Computed values

compound	case	method	remark	result
β-Si3N4(0001) with 6.0 F and 6.0 NH per nm²	C atom (bonded to 3 H and Al; one of 2 alike) of intact adsorbed AlMe2Cl, coverage 0.67 per nm²	r2SCAN ΔSCF on r2SCAN+rVV10 geometries	not checked against measurements	core-level C 1s binding-energy shift (relative to C bonded to 3 H and Al in gaseous AlMe2Cl) -1.42 eV; initial-state part of the C 1s shift (relative to C bonded to 3 H and Al in gaseous AlMe2Cl) -0.62 eV; final-state (screening) part of the C 1s shift (relative to C bonded to 3 H and Al in gaseous AlMe2Cl) -0.80 eV
bare diamond(100), with symmetric dimers (2×1)	C atom (in C5H7O2; bonded to 2 O and 2 C) of reacted acetylacetone (enol) (split into C5H7O2 (on C) and H (on C)), coverage 0.99 per nm²	r2SCAN ΔSCF on r2SCAN+rVV10 geometries	not checked against measurements; other products may be lower	core-level C 1s binding-energy shift (relative to C bonded to O and 2 C in gaseous Hacac, 1.25, 1.43 and 1.50 Å from its heavy neighbours) 0.29 eV; initial-state part of the C 1s shift (relative to C bonded to O and 2 C in gaseous Hacac, 1.25, 1.43 and 1.50 Å from its heavy neighbours) 1.70 eV; final-state (screening) part of the C 1s shift (relative to C bonded to O and 2 C in gaseous Hacac, 1.25, 1.43 and 1.50 Å from its heavy neighbours) -1.41 eV
HfO2 (amorphous, 6.7 surface OH per nm²)	C atom (in C9H17N2Zr; bonded to H, 2 C and Zr; one of 5 alike) of the adsorbed product of the step O-H* + ZrCp(NMe2)3 → O-Zr(C5H5)(NMe2)2* + HNMe2, adsorbate coverage of 0.84 per nm²	r2SCAN ΔSCF on r2SCAN+rVV10 geometries	not checked against measurements; one small patch, and a learned potential made the glass; the product may have lower forms	core-level C 1s binding-energy shift (relative to C bonded to H, 2 C and Zr in gaseous ZrCp(NMe2)3) -0.92 eV; initial-state part of the C 1s shift (relative to C bonded to H, 2 C and Zr in gaseous ZrCp(NMe2)3) -0.09 eV; final-state (screening) part of the C 1s shift (relative to C bonded to H, 2 C and Zr in gaseous ZrCp(NMe2)3) -0.83 eV
SiO2(101) (α-cristobalite, OSiMe3: 2.4 nm⁻², OH: 2.4 nm⁻²)	C atom (in C5H5F3O2; bonded to 2 C and O) of reacted trifluoroacetylacetone (enol) (turned into C6H8F3O2 (with CH3 from the slab, on Si)), adsorbate coverage of 0.61 per nm²	HSE06 ΔSCF on r2SCAN+rVV10 geometries	not checked against measurements; one of several forms of this termination; other products may be lower	core-level C 1s binding-energy shift (relative to C bonded to O and 2 C in gaseous Htfac, 1.31, 1.38 and 1.48 Å from its heavy neighbours) -2.36 eV
(0001)-oriented hexagonal La2O3 with a hydroxylated surface carrying 10.0 OH sites per nm²	C atom (bonded to H and 2 C; one of 3 alike) of intact adsorbed pyridine, adsorbate coverage of 0.83 per nm²	HSE06 ΔSCF on r2SCAN+rVV10 geometries	not checked against measurements; one of several forms of this termination; the surface is metastable, as it has a lower form; a little less sure, as it converged slowly	core-level C 1s binding-energy shift (relative to C bonded to H and 2 C in gaseous pyridine, a mean over 3 such atoms) -0.93 eV
bare Cu(111)	C atom (bonded to 3 H and N; one of 3 alike) of intact adsorbed AlH3(NMe3), coverage 1.14 per nm²	PBEsol ΔSCF on r2SCAN+rVV10 geometries	not checked against measurements; at best metastable, as a reacted form is lower; the hole is probably overscreened in this small cell; a charge-transfer final state, so the main line may lie higher	core-level C 1s binding-energy shift (relative to C bonded to 3 H and N in gaseous AlH3(NMe3), after adding the adsorbate-free surface's work function) -0.14 eV
distorted, bare (100) slab of cubic TaN	C atom (bonded to H and 2 C, and to Ta of the surface; C-C 1.37 to 1.48 Å, C-surface Ta 2.82 Å; one of 4 alike) of intact adsorbed benzene, adsorbate coverage of 0.65 per nm²	RPBE ΔSCF on r2SCAN+rVV10 geometries	not checked against measurements; the thin slab distorts; the surface is metastable, as it has a lower form; the slab is probably too thin, so it may be 0.4 eV off	core-level C 1s binding-energy shift (relative to C bonded to H and 2 C in gaseous C6H6, after adding the adsorbate-free surface's work function) -2.51 eV
bare (110)-oriented molybdenum surface	C atom (bonded to H and 2 C, and to 3 Mo of the surface) of intact adsorbed RuCp2, adsorbate coverage of 0.89 per nm²	RPBE ΔSCF on r2SCAN+rVV10 geometries	not checked against measurements; partly dissociated, with a bond stretched by over 18%	core-level C 1s binding-energy shift (relative to C bonded to H, 2 C and Ru in gaseous RuCp2, after adding the adsorbate-free surface's work function) -1.15 eV
bare (0001)-oriented ruthenium surface	C atom (bonded to 3 H and C; one of 2 alike) of intact adsorbed SiMe3(NEt2), adsorbate coverage of 0.99 per nm²	PBEsol ΔSCF on r2SCAN+rVV10 geometries	not checked against measurements; the hole is probably overscreened in this small cell; a charge-transfer final state, so the main line may lie higher	core-level C 1s binding-energy shift (relative to C bonded to 3 H and C in gaseous SiMe3(NEt2), after adding the adsorbate-free surface's work function) 0.20 eV
clean TiN(100) surface	C atom (bonded to H and 2 C; one of 5 alike) of intact adsorbed aniline, adsorbate coverage of 0.86 per nm²	RPBE ΔSCF on r2SCAN+rVV10 geometries	not checked against measurements	core-level C 1s binding-energy shift (relative to C bonded to H and 2 C in gaseous aniline, a mean over 5 such atoms, after adding the adsorbate-free surface's work function) -2.10 eV
amorphous Al2O3 bearing 7.2 fluorine atoms per square nanometer	C atom (bonded to H and 2 C, and to Al of the surface) of intact adsorbed MgCp2, adsorbate coverage of 0.90 per nm²	r2SCAN ΔSCF on r2SCAN+rVV10 geometries	not checked against measurements; one small patch, and a learned potential made the glass; the surface is metastable, as it has a lower form; partly dissociated, with a bond stretched by over 18%; a bond of the surface opens	core-level C 1s binding-energy shift (relative to C bonded to H, 2 C and Mg in gaseous MgCp2) 0.89 eV; initial-state part of the C 1s shift (relative to C bonded to H, 2 C and Mg in gaseous MgCp2) 1.56 eV; final-state (screening) part of the C 1s shift (relative to C bonded to H, 2 C and Mg in gaseous MgCp2) -0.67 eV
bare (111)-oriented iridium surface	C atom (bonded to H and 2 C, and to Ir of the surface) of intact adsorbed (1,5-cyclooctadiene)(ethylcyclopentadienyl)iridium, adsorbate coverage of 0.63 per nm²	r2SCAN ΔSCF on r2SCAN+rVV10 geometries	not checked against measurements; partly dissociated, with a bond stretched by over 18%	core-level C 1s binding-energy shift (relative to C bonded to H, 2 C and Ir in gaseous Ir(EtCp)(cod), 1.44, 1.51 and 2.10 Å from its heavy neighbours, after adding the adsorbate-free surface's work function) -0.15 eV; initial-state part of the C 1s shift (relative to C bonded to H, 2 C and Ir in gaseous Ir(EtCp)(cod), 1.44, 1.51 and 2.10 Å from its heavy neighbours, after adding the adsorbate-free surface's work function) 2.26 eV; final-state (screening) part of the C 1s shift (relative to C bonded to H, 2 C and Ir in gaseous Ir(EtCp)(cod), 1.44, 1.51 and 2.10 Å from its heavy neighbours, after adding the adsorbate-free surface's work function) -2.41 eV
AlAs	Te_As-C_As associate, charge 0, atom: C with 4 Al at 1.99 to 2.02 Å, part of the defect	PBEsol ΔSCF on r2SCAN geometries	such values missed their lab check; one k-point can split like atoms by about 0.3 eV	core-level C 1s binding-energy shift (relative to C on As's site at charge -1) 0.34 eV
bare (110)-oriented tungsten surface	C atom (in C8H10O2Ru; bonded to 2 H, C and Ru; one of 2 alike) of the adsorbed product of the step Ru(dmbd)(CO)3 → Ru(dmbd)(CO)2* + CO* (dmbd = 2,3-dimethylbutadiene), adsorbate coverage of 0.88 per nm²	PBEsol ΔSCF on r2SCAN+rVV10 geometries	not checked against measurements; the product may have lower forms; a charge-transfer final state, so the main line may lie higher	core-level C 1s binding-energy shift (relative to C bonded to 2 H, C and Ru in gaseous Ru(dmbd)(CO)3, after adding the adsorbate-free surface's work function) -1.22 eV
hydroxylated monoclinic ZrO2(-111), with 4.5 bridging OH per nm²	C atom (in C9H17N2O3Zr; bonded to H, 2 C and Zr; one of 5 alike) of the adsorbed product of the step O-Zr(C5H5)(NMe2)2* + O3 → O-Zr(C5H5)(NMe2)(NMeCH2-OOOH)* (earlier: ZrCp(NMe2)3 binds at O-H and loses NMe2 as HNMe2), coverage 0.75 per nm²	HSE06 ΔSCF on r2SCAN+rVV10 geometries	not checked against measurements; the product may have lower forms	core-level C 1s binding-energy shift (relative to C bonded to H, 2 C and Zr in gaseous ZrCp(NMe2)3) -0.71 eV
gaseous tert-butanethiol (tBuSH)	C atom (bonded to 3 H and C; one of 3 alike), isolated, in vacuum	all-electron r2SCAN ΔSCF on r2SCAN+rVV10 geometries	-	core-level C 1s binding-energy shift (relative to C bonded to 4 H in gaseous CH4) -0.25 eV
bare Si0.5Ge0.5(100), with buckled dimers (p(2×2))	C atom (in C8H13Pt; bonded to 3 H and Pt; C-Pt 2.01 Å) of reacted Pt(MeCp)Me3 (split into C8H13Pt (on Ge and Si) and CH3 (on Si)), coverage 0.82 per nm²	PBEsol ΔSCF on r2SCAN+rVV10 geometries	not checked against measurements; one random arrangement of the alloy; other products may be lower; less sure, as electrons probably drifted into a level that the hole pulls down	core-level C 1s binding-energy shift (relative to C bonded to 3 H and Pt in gaseous Pt(MeCp)Me3) -0.04 eV
bare (010) surface of NiSi (space group Pnma, b < a and b < c)	C atom (in C2H6Pt; bonded to 3 H and Pt, and to Ni of the surface) of reacted Pt(MeCp)Me3 (split into C2H6Pt (on Ni and Si), C6H7 (on Ni and Si) and CH3 (on Si)), adsorbate coverage of 0.89 per nm²	r2SCAN ΔSCF on r2SCAN+rVV10 geometries	not checked against measurements; the thin slab distorts; the surface is metastable, as it has a lower form; other products may be lower	core-level C 1s binding-energy shift (relative to C bonded to 3 H and Pt in gaseous Pt(MeCp)Me3, after adding the adsorbate-free surface's work function) -1.19 eV; initial-state part of the C 1s shift (relative to C bonded to 3 H and Pt in gaseous Pt(MeCp)Me3, after adding the adsorbate-free surface's work function) 1.12 eV; final-state (screening) part of the C 1s shift (relative to C bonded to 3 H and Pt in gaseous Pt(MeCp)Me3, after adding the adsorbate-free surface's work function) -2.31 eV
bare (110)-oriented tantalum surface	C atom (in C5H12AlO; bonded to 2 H and Al, and to 3 Ta of the surface) of reacted AlMe2(OiPr) (split into C5H12AlO (on Ta) and H (on Ta)), adsorbate coverage of 0.81 per nm²	r2SCAN ΔSCF on r2SCAN+rVV10 geometries	not checked against measurements; other products may be lower	core-level C 1s binding-energy shift (relative to C bonded to 3 H and Al in gaseous AlMe2(OiPr), after adding the adsorbate-free surface's work function) -1.36 eV; initial-state part of the C 1s shift (relative to C bonded to 3 H and Al in gaseous AlMe2(OiPr), after adding the adsorbate-free surface's work function) 2.19 eV; final-state (screening) part of the C 1s shift (relative to C bonded to 3 H and Al in gaseous AlMe2(OiPr), after adding the adsorbate-free surface's work function) -3.55 eV
AlN(0001), with three F for every four top Al atoms	C atom (bonded to N and Al of the surface) of reacted CF2 (split into C (on Al and N) and 2 × F (on Al)), coverage 1.00 per nm²	PBEsol ΔSCF on r2SCAN+rVV10 geometries	not checked against measurements; the slab has an unscreened polarization field; other products may be lower; less sure, as electrons probably drifted into a level that the hole pulls down	core-level C 1s binding-energy shift (relative to C bonded to 2 F in gaseous CF2) -5.31 eV
bare Ge(100) p(2×2) surface with tilted dimers	C atom (bonded to H and 2 C; C-C 1.36 to 1.48 Å) of intact adsorbed Pt(MeCp)Me3, adsorbate coverage of 0.78 per nm²	r2SCAN ΔSCF on r2SCAN+rVV10 geometries	not checked against measurements; partly dissociated, with a bond stretched by over 18%; at best metastable, as a reacted form is lower; less sure, as electrons probably drifted into a level that the hole pulls down	core-level C 1s binding-energy shift (relative to C bonded to H, 2 C and Pt in gaseous Pt(MeCp)Me3, 1.43, 1.43 and 2.33 Å from its heavy neighbours) -1.13 eV; final-state (screening) part of the C 1s shift (relative to C bonded to H, 2 C and Pt in gaseous Pt(MeCp)Me3, 1.43, 1.43 and 2.33 Å from its heavy neighbours) -1.76 eV
hydroxylated wz-ZnO(0001) (5.6 μ-OH nm⁻²)	C atom (in C4H13N2OSn; bonded to 3 H and N; one of 4 alike) of the adsorbed product of the step O-Sn(NMe2)3* + H2O → O-Sn(NMe2)2(OH)* + HNMe2 (earlier: Sn(NMe2)4 binds at O-H and loses NMe2 as HNMe2), adsorbate coverage of 0.92 per nm²	r2SCAN ΔSCF on r2SCAN+rVV10 geometries	not checked against measurements; the slab has an unscreened polarization field; the product may have lower forms	core-level C 1s binding-energy shift (relative to C bonded to 3 H and N in gaseous Sn(NMe2)4) -2.24 eV; initial-state part of the C 1s shift (relative to C bonded to 3 H and N in gaseous Sn(NMe2)4) -1.43 eV; final-state (screening) part of the C 1s shift (relative to C bonded to 3 H and N in gaseous Sn(NMe2)4) -0.81 eV
bare (111)-oriented aluminum surface	C atom (bonded to 3 H and C; one of 2 alike) of intact adsorbed AlMe2(OiPr), adsorbate coverage of 0.91 per nm²	PBEsol ΔSCF on r2SCAN+rVV10 geometries	not checked against measurements; the hole is probably overscreened in this small cell	core-level C 1s binding-energy shift (relative to C bonded to 3 H and C in gaseous AlMe2(OiPr), after adding the adsorbate-free surface's work function) -0.93 eV
clean Cu2O(111) surface	C atom (in CH3O3S; bonded to 3 H and S) of reacted MeSO3H (split into CH3O3S (on Cu) and H (on O)), adsorbate coverage of 0.81 per nm²	PBEsol ΔSCF on r2SCAN+rVV10 geometries	not checked against measurements; another termination may be more stable; the surface is metastable, as it has a lower form; includes a rearrangement of the slab; other products may be lower; less sure, as electrons probably drifted into a level that the hole pulls down	core-level C 1s binding-energy shift (relative to C bonded to 3 H and S in gaseous MeSO3H) -1.22 eV